First-principles data

* orthorhombic nitrosonium tetrafluoroborate ((NO)(BF₄)) [P2₁2₁2₁], (101) facet: r2SCAN+D3 specific surface energy 0.21 J/m²
* (331)-oriented cubic LiCu₂Sn surface [Fm3̄m]: r2SCAN (remark: perhaps lowered by a distortion) specific surface energy 0.85 J/m²
* (110)-oriented monoclinic LaY(BO₃)₂ surface [P2₁/c]: r2SCAN specific surface energy 0.82 J/m²
* (0001)-oriented trigonal Mn₃Ni₂Zn surface [P3̄m1]: r2SCAN specific surface energy 1.71 J/m²